Calculated properties

Q: What does PBE0 give for a neutral Si vacancy defect in TiSiN2O in Cc (supercell of 30 atoms)?
A: The calculated E_LUMO − E_HOMO is 2.772 eV.